compound & case & theory & remark & dissociation energy (T = 0 K) [eV] \\
\hline
gas-phase dissociation V(OMe)3⁺ → V(OMe)2 + OCH3⁺ (rearranged) & - & ωB97M-V//ωB97X-D3(BJ) & not checked against measurements & 3.76 \\
gas-phase dissociation TeCl(NEtMe)⁻ → Te(NEtMe) + Cl⁻ & - & ωB97M-V//ωB97X-D3(BJ) & not checked against measurements & 0.66 \\
gas-phase dissociation Ru(CO)(CNMe)⁻ → Ru(CO) + CNMe⁻ (as loosely held pieces) & CNMe: methyl isocyanide & ωB97M-V//ωB97X-D3(BJ) & not checked against measurements; unsure, as CCSD(T) disagrees & 2.51 \\
dissociation of gaseous PCl$_{2}$(SH)⁺ into PCl(SH) and Cl⁺ & - & ωB97M-V//ωB97X-D3(BJ) & not checked against measurements & 7.01 \\
dissociation of gaseous PHBr$_{2}$⁺ into PHBr and Br⁺ & - & ωB97M-V//ωB97X-D3(BJ) & not checked against measurements & 4.95 \\
dissociation of gaseous IrO(OH)⁺ into Ir(OH) and O⁺ & - & ωB97M-V//ωB97X-D3(BJ) & not checked against measurements; includes a large, rough spin-orbit shift & 9.68 \\
gas-phase dissociation SiBr(NMe2)⁺ → SiBr + NMe2⁺ & - & ωB97M-V//ωB97X-D3(BJ) & not checked against measurements; a ground state's spin is unsure; the ion is taken intact, though it has a lower isomer & 4.33 \\
dissociation of gaseous GeH$_{2}$(NH$_{2}$)$_{2}$⁺ into GeH(NH$_{2}$)$_{2}$ and H⁺ & - & ωB97M-V//ωB97X-D3(BJ) & not checked against measurements & 8.17 \\